Simulation summary

At the r2SCAN+D3(BJ) level, orthorhombic zinc cadmium mercury arsenide Zn$_{2}$CdHgAs$_{8}$ (C222) (remark: doubtful: it includes the strain energy of another functional's geometry) shows an energy relative to the composition-weighted average of ZnCdAs$_{4}$ and ZnHgAs$_{4}$ in their F222 forms of 0.134 meV per atom.